DFT results

Compound & Space group & Method & Remark & Transverse acoustic velocity v$_{T}$ in polycrystalline form [km/s] & Elastic-constant Debye temperature T$_{D}$ [K] \\
\hline
ordered Sn$_{0.4}$Si$_{0.4}$Ge$_{0.2}$ & R3m & PET-OMat-S (machine-learned potential) & - & 2.731 & 300.3 \\
PdRb$_{2}$O$_{2}$ & Immm & LDA & - & 2.269 & 295.2 \\
ordered PtGeTe$_{0.75}$S$_{0.25}$ & R3 & PBEsol & - & 2.562 & 315.1 \\
Mg3CdRh4Ge2 & Cm & PBEsol & - & 2.475 & 322.3 \\
Sr2Ni2Ru2SiGe3 & C2 & PET-OMat-S (machine-learned potential) & - & 2.707 & 337.6 \\
AlGaCdSTeSe$_{2}$ & P1 & PET-MAD-S 1.6+D3(BJ) (machine-learned potential) & - & 2.094 & 233.0 \\
CsTaO3 & Cmmm & PBEsol & - & 2.798 & 380.9 \\
CsK3H4O4 & P1 & PBEsol & - & 1.950 & 266.1 \\
ordered Al$_{2}$Zr$_{0.5}$Ti$_{0.5}$O$_{5}$ & Amm2 & PBEsol & - & 4.703 & 710.2 \\
AgCuSc$_{2}$ & P4/mmm & PBEsol & - & 2.448 & 311.4 \\
Pt$_{3}$Mn$_{2}$ & I4/mmm & r²SCAN & not the ground state & 2.206 & 298.3 \\
Pt2CuGa & Pmmm & HSE06 & - & 2.054 & 285.5 \\
Ba3SrZn2As2Sb2 & Pm & PBEsol & - & 1.611 & 167.3 \\
Ta$_{8}$SiC$_{3}$ & P$\bar{3}$m1 & PBEsol & - & 2.690 & 366.6 \\
Hf2Ta3NbC4 & C2 & PET-OMAD-S (machine-learned potential) & - & 3.330 & 461.6 \\
GaLu$_{3}$SiGe$_{3}$O$_{14}$ & C2/m & PBEsol & - & 3.707 & 567.2 \\
AlCuAu$_{2}$ & Cmmm & PBEsol & doubtful: it relaxed to a cell whose proportions differ from the given one's by over 8% & 1.524 & 208.6 \\
YNiSe & Amm2 & PBEsol & - & 2.959 & 377.5 \\
Li$_{8}$Po$_{3}$Te & Pm$\bar{3}$m & PET-MAD-S 1.6 (machine-learned potential) & - & 1.911 & 216.7 \\
Al$_{2}$AgO$_{3}$Cl & Cm & HSE06 & - & 2.235 & 305.0 \\
Sr4TeSe3 & Pmmm & PBEsol & - & 2.386 & 249.7 \\
Ga$_{6}$RuFe & Pmn2$_{1}$ & PBEsol & - & 3.095 & 403.1 \\
AlIrS & Pmn2$_{1}$ & PBEsol & - & 3.049 & 401.5 \\
Al$_{2}$TiRu$_{3}$ & P$\bar{3}$m1 & PET-OMAD-S (machine-learned potential) & - & 3.349 & 468.1 \\